Formula; System; Method; Remark; Distance from the Mn solute to the nearest Si atom [Å]; Distance from the Mn solute to the nearest Ti atom [Å]; Mn solute charge from Bader analysis [e]; Local magnetic moment of the Mn solute from Hirshfeld analysis [Bohr magnetons]; Mn solute Voronoi volume [Å3]
Mn replacing Ti at the Si-terminated 3C-SiC(111)/C54 TiSi2(001) coincidence interface; energetically most stable site, solute density 1 per 0.59 nm², commensurate at 3:7 surface cells, rotated through 10.7°, SiC lattice strained by 1.6% and 1%, axes labelled so a < b < c; r2SCAN meta-GGA; an idealized interface, with no sites tried inside the SiC; 2.37; 3.04; 0.21; 2.34; 13.7